Calculated properties

[ωB97M-V//ωB97X-D3(BJ)] gaseous Ta, name: tantalum atom (remark: not checked against measurements; the ion is at best metastable; an atom's spin-orbit lowering may be too small): adiabatic electron affinity = -0.22 eV
[ωB97M-V//ωB97X-D3(BJ)] gaseous CHCl2Br, name: bromodichloromethane (remark: not checked against measurements): adiabatic electron affinity (the anion is in loosely held pieces) = 1.28 eV
[PBE0-D3(BJ)//ωB97X-D3(BJ)] gaseous dmap, name: 1-dimethylamino-2-propoxyl radical (remark: this method's mean absolute error is over its lab check's limit): adiabatic electron affinity = 1.62 eV
[r²SCAN-D4//ωB97X-D3(BJ)] gaseous AlMe2Et, name: ethyldimethylaluminium (remark: not checked against measurements; the ion is at best metastable): adiabatic electron affinity = 0.09 eV, anion vertical detachment energy = 0.79 eV
[PBE0-D3(BJ)//ωB97X-D3(BJ)] gaseous LiF, name: lithium fluoride (remark: this method's mean absolute error is over its lab check's limit): adiabatic electron affinity = 0.47 eV
[CCSD(T)//ωB97X-D3(BJ)] gaseous RuF5, name: ruthenium pentafluoride (remark: not checked against measurements; a ground state's spin is unsure): adiabatic electron affinity = 4.83 eV
[ωB97M-V//ωB97X-D3(BJ)] gaseous SnH(NCMe), name: (acetonitrile)hydridotin (remark: not checked against measurements): adiabatic electron affinity (the anion is in loosely held pieces) = 1.06 eV
[r²SCAN-D4//ωB97X-D3(BJ)] gaseous BF2I, name: difluoroiodoborane (remark: not checked against measurements): adiabatic electron affinity = 0.51 eV, anion vertical detachment energy = 2.06 eV
[ωB97M-V//ωB97X-D3(BJ)] gaseous CF3CH=CHF, name: (E)-1,3,3,3-tetrafluoropropene (remark: the ion is at best metastable): adiabatic electron affinity = -0.36 eV
[ωB97M-V//ωB97X-D3(BJ)] gaseous NsBu2, name: di-sec-butylaminyl radical: adiabatic electron affinity = 0.82 eV
[PBE0-D3(BJ)//ωB97X-D3(BJ)] gaseous GaH3(OMe2), name: (dimethyl ether)trihydridogallium (remark: not checked against measurements; the ion is at best metastable; a dipole-bound anion wouldn't show in this basis): adiabatic electron affinity (the anion is in loosely held pieces) = -0.04 eV
[PBE0-D3(BJ)//ωB97X-D3(BJ)] gaseous (CF3)2CO, name: hexafluoroacetone (remark: this method's mean absolute error is over its lab check's limit): adiabatic electron affinity = 1.50 eV
[PBE0-D3(BJ)//ωB97X-D3(BJ)] gaseous SiCpF, name: (cyclopentadienyl)fluorosilicon (remark: not checked against measurements; the ion is at best metastable): adiabatic electron affinity (the anion is rearranged) = 0.17 eV, anion vertical detachment energy (the anion is rearranged) = 0.99 eV
[PBE0-D3(BJ)//ωB97X-D3(BJ)] gaseous Si(NH2)(OMe), name: amido(methoxo)silicon (remark: not checked against measurements; more diffuse functions might bind the anion more; the ion is at best metastable): adiabatic electron affinity = -0.39 eV, anion vertical detachment energy = 0.39 eV
[PBE0-D3(BJ)//ωB97X-D3(BJ)] gaseous Si(nBu)Cl3, name: butyltrichlorosilane (remark: this method's mean absolute error is over its lab check's limit): adiabatic electron affinity = 0.38 eV
[ωB97M-V//ωB97X-D3(BJ)] gaseous SnH2(NiPr2), name: (diisopropylamido)dihydridotin (remark: not checked against measurements): adiabatic electron affinity = 1.88 eV
[r²SCAN-D4//ωB97X-D3(BJ)] gaseous CH2CHO, name: vinoxy radical (remark: this method's mean absolute error is over its lab check's limit): adiabatic electron affinity = 1.69 eV
[CCSD(T)//ωB97X-D3(BJ)] gaseous WOF, name: fluorooxotungsten (remark: not checked against measurements; a ground state's spin is unsure): adiabatic electron affinity = 1.84 eV, anion vertical detachment energy = 1.93 eV
[PBE0-D3(BJ)//ωB97X-D3(BJ)] gaseous CF3OH, name: trifluoromethanol (remark: not checked against measurements): adiabatic electron affinity (the anion is in loosely held pieces) = 0.71 eV, anion vertical detachment energy (the anion is in loosely held pieces) = 3.13 eV
[ωB97M-V//ωB97X-D3(BJ)] gaseous Co(CO)(NO)(CNMe), name: carbonyl(methyl isocyanide)(nitrosyl)cobalt (remark: not checked against measurements; the double hybrid and the other functionals disagree; spin-contaminated): adiabatic electron affinity = 0.97 eV, anion vertical detachment energy = 1.75 eV
[r²SCAN-D4//ωB97X-D3(BJ)] gaseous SeCl2, name: selenium dichloride (remark: this method's mean absolute error is over its lab check's limit): adiabatic electron affinity = 2.59 eV
[B2GP-PLYP-D3(BJ)//ωB97X-D3(BJ)] gaseous SeH(SiMe3), name: hydrido(trimethylsilyl)selenium (remark: not checked against measurements; the ion is at best metastable): adiabatic electron affinity (the anion is in loosely held pieces) = -0.57 eV, anion vertical detachment energy (the anion is in loosely held pieces) = 1.65 eV
[r²SCAN-D4//ωB97X-D3(BJ)] gaseous SiF3(NHtBu), name: (tert-butylamino)trifluorosilane (remark: not checked against measurements; the ion is at best metastable; a dipole-bound anion wouldn't show in this basis): adiabatic electron affinity = -0.66 eV
[PBE0-D3(BJ)//ωB97X-D3(BJ)] gaseous SnMe3(CH2Ph), name: (benzyl)trimethyltin (remark: not checked against measurements; the ion is at best metastable): adiabatic electron affinity = -0.32 eV, anion vertical detachment energy = 0.82 eV